Calculated properties

At the LC-ωPBE-D3(BJ)/SMD//B3LYP-D4 level, the aqueous cleavage of the Si-C bond of SiF3-CH3 (a cluster model of a low-k organosilicate) by acid hydrolysis with H3O⁺ (1 further explicit water, etchant at 1 mol/L, an alternative to the lowest path found, direct path with no adduct) (remark: this method missed its lab check; a structure keeps a stray imaginary mode; with so few waters the separated reactants lie too high, so the etchant seems too reactive) shows a Gibbs energy barrier at 25 °C (largest rise from the reactants or any minimum reached first) of 203.0 kJ/mol.
According to r2SCAN+rVV10, one cobalt atom on free-standing monolayer 1H-WSe2 with a vacancy of one tungsten and three of its selenium neighbours (cut from the upper face) (at the top of the penetration barrier) has a height above the sheet's mid-plane of -0.12 Å, a Bader charge of Co of 0.38 e, a Hirshfeld moment of Co of 1.88 μB, a net spin moment of 3 μB, a shortest Co-Se distance of 2.33 Å and a shortest Co-W distance of 2.86 Å.